Computed values

ζ-Ti4N3
functional: GFN1-xTB (tight binding)
wavenumber of the lowest-lying optical phonon at the Brillouin zone centre (negative if imaginary): 118.3 cm^-1